First-principles data

At the HSE06 on r2SCAN geometries level, an O atom (bonded to 1 In and 3 Zn; 3.10 Å from the defect) at interstitial H (charge -1; as H on metal; nearest metals Zn at 1.6 Å, Zn at 1.7 Å, In at 3.3 Å, Zn at 3.4 Å and Zn at 3.4 Å) in low-density non-crystalline InGaZnO4 (mass density 5.24 g/cm³) (remark: such values missed their lab check; a learned potential made the glass; usually not the lowest form at this charge) shows a ¹⁷O quadrupolar coupling constant C_Q of 3.10 MHz.